Compound  Space group  Case  Theory  Remark  E_surf [J m⁻²]
AgCuAl3  I4mm  (110) surface, 7.9 Å film  HSE06  doubtful: it includes the strain energy of another functional's geometry  1.08
(101̄0) La₃Pd₂CuAl₃ surface  P6̄2m  thickness t = 18.8 Å  HSE06  doubtful: it includes the strain energy of another functional's geometry  1.13